Formula  Symmetry  System  Functional  Mean atomic volume [Å^3/atom]
Hg5ZnS2Te4  P3m1  +2% uniaxial strain along [1-100]  Stillinger-Weber (force field)  29.8